Computed values

We ran r2SCAN+rVV10 on cubic Lu1 Po1 (space group Fm-3m, #225) and found that its average volume of lutetium atoms by Bader partitioning is 17.6 Å3 and its average volume of polonium atoms by Bader partitioning is 41.2 Å3.

We ran r2SCAN+U on rhombohedral Cr1 Mo2 O6 V1 (space group R3, #146) and found that its average volume of chromium atoms by Bader partitioning is 7.8 Å3, its average volume of vanadium atoms by Bader partitioning is 8.0 Å3, its average volume of molybdenum atoms by Bader partitioning is 12.2 Å3 and its average volume of oxygen atoms by Bader partitioning is 11.6 Å3.

We ran r2SCAN+U+rVV10 on rhombohedral Br4 Cd1 Mn1 (space group R-3m, #166) and found that its average volume of cadmium atoms by Bader partitioning is 16.6 Å3, its average volume of manganese atoms by Bader partitioning is 12.4 Å3 and its average volume of bromine atoms by Bader partitioning is 34.4 Å3.

When trigonal S2 Te1 Y2 (space group P-3m1, #164) is calculated with r2SCAN+rVV10, the average volume of yttrium atoms by Bader partitioning is 15.4 Å3, the average volume of tellurium atoms by Bader partitioning is 43.1 Å3 and the average volume of sulfur atoms by Bader partitioning is 28.8 Å3.

We ran r2SCAN on monoclinic Ba4 Bi3 O12 Tl1 (space group C2/m, #12) and found that its average volume of thallium atoms by Bader partitioning is 15.0 Å3, its average volume of barium atoms by Bader partitioning is 23.7 Å3, its average volume of bismuth atoms by Bader partitioning is 13.6 Å3 and its average volume of oxygen atoms by Bader partitioning is 14.5 Å3.

We ran r2SCAN on monoclinic Ni1 Pt8 Ru2 (space group C2/m, #12) and found that its average volume of nickel atoms by Bader partitioning is 10.1 Å3, its average volume of ruthenium atoms by Bader partitioning is 13.0 Å3 and its average volume of platinum atoms by Bader partitioning is 15.6 Å3.

We ran r2SCAN on hexagonal Ge1 Hf1 Rh1 (space group P-62m, #189) and found that its average volume of hafnium atoms by Bader partitioning is 13.6 Å3, its average volume of rhodium atoms by Bader partitioning is 18.5 Å3 and its average volume of germanium atoms by Bader partitioning is 16.8 Å3.

When monoclinic Co1 Sc2 Si3 (space group Cm, #8) is calculated with r2SCAN, the average volume of scandium atoms by Bader partitioning is 10.8 Å3, the average volume of cobalt atoms by Bader partitioning is 15.8 Å3 and the average volume of silicon atoms by Bader partitioning is 18.1 Å3.

When triclinic C16H22Fe3N2O20P4 (space group P-1, #2) is calculated with r2SCAN+rVV10, the average volume of nitrogen atoms by Bader partitioning is 13.9 Å3, the average volume of hydrogen atoms by Bader partitioning is 4.1 Å3, the average volume of iron atoms by Bader partitioning is 10.4 Å3, the average volume of carbon atoms by Bader partitioning is 9.2 Å3, the average volume of phosphorus atoms by Bader partitioning is 3.5 Å3 and the average volume of oxygen atoms by Bader partitioning is 16.4 Å3.

When monoclinic Al3 Au1 La3 (space group C2/m, #12) is calculated with r2SCAN, the average volume of lanthanum atoms by Bader partitioning is 26.2 Å3, the average volume of gold atoms by Bader partitioning is 33.0 Å3 and the average volume of aluminum atoms by Bader partitioning is 25.5 Å3.

We ran r2SCAN on orthorhombic B2 Ca1 Li4 O6 (space group Pnnm, #58) and found that its average volume of lithium atoms by Bader partitioning is 3.0 Å3, its average volume of calcium atoms by Bader partitioning is 11.6 Å3, its average volume of boron atoms by Bader partitioning is 1.7 Å3 and its average volume of oxygen atoms by Bader partitioning is 16.9 Å3.

When orthorhombic Ca3 Ni2 Sn3 (space group Cmcm, #63) is calculated with r2SCAN, the average volume of calcium atoms by Bader partitioning is 14.8 Å3, the average volume of nickel atoms by Bader partitioning is 21.0 Å3 and the average volume of tin atoms by Bader partitioning is 33.2 Å3.

We ran r2SCAN+rVV10 on rhombohedral Ag1 Ba3 Nb1 S6 (space group R-3c, #167) and found that its average volume of silver atoms by Bader partitioning is 21.4 Å3, its average volume of barium atoms by Bader partitioning is 25.9 Å3, its average volume of niobium atoms by Bader partitioning is 11.8 Å3 and its average volume of sulfur atoms by Bader partitioning is 28.4 Å3.

We ran r2SCAN on Mo2NiPt (space group Pmmn) and found that its average volume of molybdenum atoms by Bader partitioning is 13.5 Å3, its average volume of nickel atoms by Bader partitioning is 11.5 Å3 and its average volume of platinum atoms by Bader partitioning is 17.9 Å3.

We ran r2SCAN on monoclinic Bi2 Ge1 O5 (space group C2/c, #15) and found that its average volume of bismuth atoms by Bader partitioning is 18.8 Å3, its average volume of germanium atoms by Bader partitioning is 8.2 Å3 and its average volume of oxygen atoms by Bader partitioning is 16.1 Å3.

We ran r2SCAN on Cr4Mn2Zn3C3 (space group C2/c) and found that its average volume of chromium atoms by Bader partitioning is 10.1 Å3, its average volume of manganese atoms by Bader partitioning is 10.7 Å3, its average volume of zinc atoms by Bader partitioning is 16.4 Å3 and its average volume of carbon atoms by Bader partitioning is 9.9 Å3.

We ran r2SCAN+rVV10 on orthorhombic Bi2 Sn1 Te4 (space group Cmcm, #63) and found that its average volume of bismuth atoms by Bader partitioning is 26.5 Å3, its average volume of tin atoms by Bader partitioning is 28.2 Å3 and its average volume of tellurium atoms by Bader partitioning is 40.2 Å3.

We ran r2SCAN on Ca2MgRh4P3 (space group P-4m2) and found that its average volume of calcium atoms by Bader partitioning is 12.5 Å3, its average volume of magnesium atoms by Bader partitioning is 5.5 Å3, its average volume of rhodium atoms by Bader partitioning is 19.9 Å3 and its average volume of phosphorus atoms by Bader partitioning is 17.9 Å3.

We ran r2SCAN on La2Ni6AlSi (space group C2/m) and found that its average volume of lanthanum atoms by Bader partitioning is 21.7 Å3, its average volume of nickel atoms by Bader partitioning is 16.3 Å3, its average volume of aluminum atoms by Bader partitioning is 9.4 Å3 and its average volume of silicon atoms by Bader partitioning is 15.6 Å3.

When rhombohedral Ru2 Y2 Zn15 (space group R-3m, #166) is calculated with r2SCAN, the average volume of yttrium atoms by Bader partitioning is 16.3 Å3, the average volume of ruthenium atoms by Bader partitioning is 18.3 Å3 and the average volume of zinc atoms by Bader partitioning is 14.8 Å3.

When hexagonal Co3 Ga2 Pr1 (space group P6/mmm, #191) is calculated with r2SCAN, the average volume of praseodymium atoms by Bader partitioning is 19.3 Å3, the average volume of cobalt atoms by Bader partitioning is 14.2 Å3 and the average volume of gallium atoms by Bader partitioning is 15.6 Å3.

When Na3AuO2 (space group P42/mnm) is calculated with r2SCAN, the average volume of sodium atoms by Bader partitioning is 9.5 Å3, the average volume of gold atoms by Bader partitioning is 39.4 Å3 and the average volume of oxygen atoms by Bader partitioning is 17.5 Å3.

When monoclinic Au5 Ca4 Ge2 (space group P2/m, #10) is calculated with r2SCAN, the average volume of calcium atoms by Bader partitioning is 13.7 Å3, the average volume of gold atoms by Bader partitioning is 28.9 Å3 and the average volume of germanium atoms by Bader partitioning is 24.3 Å3.

When orthorhombic Ba3 N3 Ru1 (space group Cmcm, #63) is calculated with r2SCAN, the average volume of barium atoms by Bader partitioning is 25.8 Å3, the average volume of ruthenium atoms by Bader partitioning is 21.1 Å3 and the average volume of nitrogen atoms by Bader partitioning is 16.9 Å3.